First-principles data

- α-Al2O3 (R-3c), nitrogen–yttrium defect pair (N_O–Y_Al), charge 0, spin 1/2, about C1 symmetry, nucleus: Al with 5 O at 1.86 to 2.00 Å and 1 N at 1.88 Å, 1.88 Å from the atom with the most spin: PBEsol on HSE06 geometries aluminum-27 nuclear quadrupole coupling eQV_zz/h -7.56 MHz, Voronoi spin population of the atom 0.000 electrons
- wurtzite AlN (P63mc), Y on Al's site next to a vacancy of Al, charge -1, spin 1, about Cs symmetry, nucleus: Al with 4 N at 1.78 to 1.92 Å, 3.14 Å from the atom with the most spin, mean of 2 alike: r²SCAN on HSE06 geometries aluminum-27 nuclear quadrupole coupling eQV_zz/h -6.49 MHz, Voronoi spin population of the atom 0.001 electrons